## HfMoWTiO8 (Pmmm), +2% biaxial strain in the (100) plane
LAK results
remark: doubtful: the cells may be in different spin or electronic states, so their differences needn't come from the stated change
total magnetic moment per atom: 0.2 μB per atom

## cubic Sr2ScReO6 (Fm-3m), +0.75% biaxial strain parallel to (001)
r2SCAN results
remark: doubtful
total magnetic moment per atom: 0.2 μB per atom